Simulation summary

* PbSrTa2O6 in P4/mmm, +1.5% biaxial strain in the (110) plane, other dimensions held: PET-OMAD-S (machine-learned potential) strain energy per atom 7.552 meV/atom, mean in-plane stress σ∥ (positive = tensile) 5.939 GPa
* W2MoO9 in Cmmm, (001) in-plane biaxial strain of +3%: DFT-PBEsol strain energy per atom 34.82 meV/atom, mean in-plane stress σ∥ (positive = tensile) 12.34 GPa
* WMoTe4, sheet, -1.6% biaxial strain in its plane: DFT (LDA) strain energy per atom 6.699 meV/atom, mean in-plane 2D stress (positive = tensile) -1.999 N/m
* ordered GaTe0.5Se0.5 in R3m, (0001) in-plane biaxial strain of -1%: PBE+D3(BJ) strain energy per atom 1.751 meV/atom, mean in-plane stress σ∥ (positive = tensile) -0.958 GPa
* ScSn3Si4 in Pm-3m, (001) in-plane biaxial strain of -0.75%: PET-OMat-S (machine-learned potential) strain energy per atom 1.418 meV/atom, mean in-plane stress σ∥ (positive = tensile) -1.464 GPa
* ordered Sn0.5Ge0.5C7 in P-4m2, (001) in-plane biaxial strain of -0.5%: DFT-PBE strain energy per atom 0.821 meV/atom, mean in-plane stress σ∥ (positive = tensile) -3.343 GPa
* ordered Ge0.0625Si0.9375 in P3m1, +2.4% [0001]/[11-20] shear strain: CHGNet 0.3.0 (machine-learned potential) strain energy per atom 1.084 meV/atom, shear stress component 0.668 GPa
* lanthanum yttriate (LaYO3) in P-3m1, (0001) in-plane biaxial strain of +1.6%: PET-OMAD-S (machine-learned potential) strain energy per atom 16.49 meV/atom, mean in-plane stress σ∥ (positive = tensile) 2.591 GPa
* alpha-MoSi2 in I4/mmm, +1.6% uniaxial strain along [110]: PET-OMAD-S (machine-learned potential) strain energy per atom 3.937 meV/atom, longitudinal stress in uniaxial tension (+) or compression (−) 5.891 GPa
* Sc2MnS4 in Fd-3m, -1.6% uniaxial strain along [001]: SevenNet-0 (machine-learned potential) strain energy per atom 0.718 meV/atom, longitudinal stress in uniaxial tension (+) or compression (−) -0.660 GPa
* cubic double perovskite ScPb2SbO6, +4.5% (001) biaxial strain, out-of-plane dimension fixed: DFT-PBEsol strain energy per atom 54.12 meV/atom, mean in-plane stress σ∥ (positive = tensile) 12.99 GPa
* lanthanum tritelluride (LaTe3), ultrathin sheet, isotropic in-plane strain of +1%: DFT-PBE strain energy per atom 2.562 meV/atom, mean in-plane 2D stress (positive = tensile) 1.567 N/m
* CuAlCr4S8 in F-43m, (001) in-plane biaxial strain of +1.5%: CHGNet 0.3.0 (machine-learned potential) strain energy per atom 1.806 meV/atom, mean in-plane stress σ∥ (positive = tensile) 1.099 GPa
* Li7TaO6 in R3, (0001) in-plane biaxial strain of +1%: MACE-MPA-0 (machine-learned potential) strain energy per atom 1.043 meV/atom, mean in-plane stress σ∥ (positive = tensile) 1.718 GPa
* stannite Cu2ZnGeSe4 in I-42m, +3% biaxial strain in the (001) plane: PET-OMAD-S (machine-learned potential) strain energy per atom 8.209 meV/atom, mean in-plane stress σ∥ (positive = tensile) 2.047 GPa
* Ba2SrTi3O9 in Amm2, (001) in-plane biaxial strain of +1.6%: rigid-ion Morse (force field) (remark: doubtful) strain energy per atom 6.749 meV/atom, mean in-plane stress σ∥ (positive = tensile) 5.237 GPa
* ordered In0.75Ga0.25Sb0.25P0.75 in R3m, -1.5% (0001) biaxial strain, out-of-plane dimension fixed: DFT-PBE strain energy per atom 5.113 meV/atom, mean in-plane stress σ∥ (positive = tensile) -2.072 GPa
* WMo2S6 in Cm, ε_[010] = -0.75%, uniaxial: GFN1-xTB (tight binding) strain energy per atom 0.476 meV/atom, longitudinal stress in uniaxial tension (+) or compression (−) -1.204 GPa
* zinc blende cadmium(II) telluride, (001) in-plane biaxial strain of +1.2%: bond-order (force field) strain energy per atom 1.447 meV/atom, mean in-plane stress σ∥ (positive = tensile) 0.562 GPa
* MnFeNi in I4mm, +1.5% uniaxial strain along [001]: PET-OMat-S (machine-learned potential) (remark: not the ground state) strain energy per atom 1.083 meV/atom, longitudinal stress in uniaxial tension (+) or compression (−) 2.396 GPa
* Na6S5O in P31m, -1.5% (0001) biaxial strain, out-of-plane dimension fixed: CHGNet 0.3.0 (machine-learned potential) (remark: doubtful: it relaxed to a cell whose proportions differ from the given one's by over 8%) strain energy per atom 1.344 meV/atom, mean in-plane stress σ∥ (positive = tensile) -0.650 GPa
* SnSi4Ge11 in Pm, +2% biaxial strain in the (010) plane, other dimensions held: DFT-PBEsol strain energy per atom 9.585 meV/atom, mean in-plane stress σ∥ (positive = tensile) 3.261 GPa
* KLaRuO4 in I4mm, (001) in-plane biaxial strain of +4.5%: SevenNet-0 (machine-learned potential) strain energy per atom 21.46 meV/atom, mean in-plane stress σ∥ (positive = tensile) 4.747 GPa
* In4P2AsSb in R3m, +1.6% biaxial strain in the (0001) plane, other dimensions held: LAK strain energy per atom 5.565 meV/atom, mean in-plane stress σ∥ (positive = tensile) 1.936 GPa